DFT results

DFT (PBEsol) run on Ge₆SiC (R3m, #160), +1% uniaxial strain along [0001], other dimensions held finished: lowest zone-center optical phonon frequency (negative if imaginary) = 54.58 1/cm
N12 run on AuAlI₄ (I4̄, #82) finished: m_h* (harmonic average over directions) = 1.420 mₑ, arithmetic mean of the Voigt and Reuss shear moduli = 3.19 GPa, isotropic Young's modulus in the Voigt–Reuss–Hill (VRH) scheme = 7.02 GPa, c11 = 6.06 GPa, c12 = -1.19 GPa
r²SCAN+D3(BJ) run on Nb₂SnSSe₅ (P3m1, #156) finished: crystal density = 5.889 g/cm^3, average nearest-neighbor distance = 2.605 Å, unit-cell edge length a = 3.592 Å, cell parameter along the c axis = 18.45 Å, avg. NN distance at the Nb site (6 neighbors) = 2.594 Å
r2SCAN meta-GGA run on AgCu₂I₄ (P4̄2m, #111), +2.4% biaxial strain in the (001) plane finished: lowest zone-center optical phonon frequency (negative if imaginary) = 42.48 1/cm
DFT (PBEsol) run on Lu₂PdAg (P4/mmm, #123) finished: c13 = 80.10 GPa, c33 = 123.1 GPa, c44 = 42.39 GPa, ν_H = 0.342, isotropic aggregate V_P = 3.519 km s⁻¹, speed of sound (shear waves, polycrystal) = 1.724 km s⁻¹
r2SCAN meta-GGA run on copper chromium diselenide (R3m, #160), at 5 GPa finished: magnetization M = 0.75 μ_B/atom
DFT (PBEsol) run on Zr₃PtAl₃Ge₂ (P6̄2m, #189) finished: electrical resistivity at 300 K = 189.8 micro-ohm cm
DD-RSH-CAM+SOC run on Pb₄SnS₄Se (R3m, #160) (remark: doubtful: the gap is so narrow that the bands may be crossed or inverted) finished: calculated E_gap = 0.11 eV
r2SCAN meta-GGA run on GeSi₅ (I4̄m2, #119), -3% uniaxial strain along [110] finished: average volume per atom = 20.2 A^3/atom
DFT (PBEsol) run on SnSi₇C₈ (R3m, #160) (remark: without LO-TO splitting) finished: top zone-centre optical mode = 939 1/cm
DFT (PBEsol) run on Ag5Zn (Pmmm) finished: Debye temperature from elastic constants = 205.9 K
DFT (PBEsol) run on Hf2VSi2Ge (Cmmm) finished: bulk elastic modulus = 138 GPa
DFT (PBEsol) run on BaLaAgS₃ (Cmcm, #63), +3% uniaxial strain along [001] finished: calculated E_gap = 1.71 eV
DFT (PBEsol) run on BaIn₂PbCl₆ (R3, #146), on the lattice of SrIn2PbCl6 finished: lowest zone-center optical phonon frequency (negative if imaginary) = 31.47 1/cm
SevenNet-l3i5 (machine-learned potential) run on LuZrTaO6 (P42nm) finished: lowest zone-center optical phonon frequency (negative if imaginary) = 66.95 1/cm
DFT (PBEsol) run on MgCd₂Hg₂Te₅ (R3m, #160) finished: lowest zone-center optical phonon frequency (negative if imaginary) = 16.65 1/cm
r2SCAN meta-GGA run on C15 TiCr₂, +3% biaxial strain in the (001) plane, other dimensions held finished: average nearest-neighbor distance = 2.581 Å, minimum distance from Cr to its nearest neighbors = 2.449 Å, longest Cr bond length in the first coordination shell = 2.485 Å
MACE-MPA-0 (machine-learned potential) run on PbTi₄O₉ (C2, #5), on the lattice of PbGe4O9 finished: lowest zone-center optical phonon frequency (negative if imaginary) = 24.99 1/cm
DFT (PBEsol) run on In₃TePS (P3m1, #156) finished: crystal density = 6.332 g/cm^3, average nearest-neighbor distance = 2.796 Å, unit-cell edge length a = 4.040 Å, cell parameter along the c axis = 9.925 Å, avg. NN distance at the P site (6 neighbors) = 2.742 Å
r2SCAN meta-GGA run on RbNaZnSe₂ (I4̄m2, #119) finished: m_h* (harmonic average over directions) = 1.152 mₑ
HISS run on PbCdSnS₃ (P3m1, #156), +0.75% biaxial strain in the (0001) plane finished: calculated minimum direct energy gap = 1.106 eV, E_strained − E_unstrained = 0.850 meV atom⁻¹, average in-plane stress (σ_xx + σ_yy)/2 (tensile > 0) = 0.765 GPa
DFT (PBEsol) run on Cu₂GaBTe₄ (I4̄, #82) finished: Debye temperature from elastic constants = 266.0 K
MVS run on NbRhSi (F4̄3m, #216) finished: average electron effective mass = 0.21 mₑ
DFT-LDA run on BaAuAlGe₂ (I4mm, #107) finished: ΔH_f = -0.56 eV atom⁻¹